Calculated properties

CaSb7Te6 (Cm), pair arrangement: intermediate by r²SCAN -> minimum distance between the two calcium atoms 4.513 Å